(0001)-oriented 4H-SiC surface bearing one H per top Si atom, recoil ejection of C from the surface, initial kinetic energy 21.06 eV on the C atom 2.10 Å beneath the highest atom (C-Si bonds to the surface: 4), velocity 50° from the outward normal at a random open azimuth, 0.98 nm² cell, 0 K, one trajectory by r²SCAN molecular dynamics -> force pulling the C back (at 4.67 fs) 5.93 eV/Å, force pulling the C back (at 10.02 fs) 0.75 eV/Å, force pulling the C back (at 16.2 fs) 1.49 eV/Å, force pulling the C back (at 22.5 fs) 2.15 eV/Å, force pulling the C back (at 28.93 fs) 1.52 eV/Å, force pulling the C back (at 37.51 fs) 1.73 eV/Å